Simulation summary

Calculations on cubic Laves phase YCo2 (space group Fd-3m, no. 227) with r2SCAN meta-GGA yield an avg. Bader vol. (Y) of 14.5 Å³ and an avg. Bader vol. (Co) of 15.8 Å³.
With r2SCAN+U, we obtain for SrMo(BO3)2 (space group R-3, no. 148) an avg. Bader vol. (Sr) of 16.8 Å³, an avg. Bader vol. (Mo) of 10.5 Å³, an avg. Bader vol. (B) of 1.6 Å³ and an avg. Bader vol. (O) of 14.5 Å³.
Calculations on Hg4InBr (space group P-1, no. 2) with r2SCAN meta-GGA yield an avg. Bader vol. (Hg) of 29.9 Å³, an avg. Bader vol. (In) of 25.4 Å³ and an avg. Bader vol. (Br) of 33.7 Å³.
Calculations on CuZnSe2 (space group R3m, no. 160) with r2SCAN meta-GGA yield an avg. Bader vol. (Cu) of 14.6 Å³, an avg. Bader vol. (Zn) of 14.3 Å³ and an avg. Bader vol. (Se) of 28.3 Å³.
With r2SCAN meta-GGA, we obtain for MgZrP2 (space group R-3m, no. 166) an avg. Bader vol. (Mg) of 5.9 Å³, an avg. Bader vol. (Zr) of 13.3 Å³ and an avg. Bader vol. (P) of 28.5 Å³.
Calculations on Zn2Ga (space group I4/mmm, no. 139) with r2SCAN meta-GGA yield an avg. Bader vol. (Zn) of 15.3 Å³ and an avg. Bader vol. (Ga) of 17.4 Å³.
Calculations on MnMoTeO6 (space group P2_12_12, no. 18) with r2SCAN+U+rVV10 yield an avg. Bader vol. (Mn) of 10.0 Å³, an avg. Bader vol. (Mo) of 10.1 Å³, an avg. Bader vol. (Te) of 15.4 Å³ and an avg. Bader vol. (O) of 14.0 Å³.
With r2SCAN meta-GGA, we obtain for CaPd4Ag2 (space group I4/mmm, no. 139) an avg. Bader vol. (Ca) of 13.2 Å³, an avg. Bader vol. (Pd) of 19.4 Å³ and an avg. Bader vol. (Ag) of 16.6 Å³.
With r2SCAN+U, we obtain for Mg30SnVO32 (space group P4/mmm) an avg. Bader vol. (Mg) of 4.5 Å³, an avg. Bader vol. (Sn) of 14.8 Å³, an avg. Bader vol. (V) of 9.5 Å³ and an avg. Bader vol. (O) of 14.2 Å³.
Calculations on Sr(NO3)2 (space group Pa-3, no. 205) with r2SCAN meta-GGA yield an avg. Bader vol. (Sr) of 16.7 Å³, an avg. Bader vol. (N) of 5.7 Å³ and an avg. Bader vol. (O) of 14.3 Å³.
With r2SCAN meta-GGA, we obtain for MgNbB4 (space group P6/mmm, no. 191) an avg. Bader vol. (Mg) of 5.0 Å³, an avg. Bader vol. (Nb) of 11.5 Å³ and an avg. Bader vol. (B) of 10.0 Å³.
With r2SCAN+rVV10, we obtain for Sr4Bi2O (space group I4mm, no. 107) an avg. Bader vol. (Sr) of 20.8 Å³, an avg. Bader vol. (Bi) of 58.9 Å³ and an avg. Bader vol. (O) of 17.7 Å³.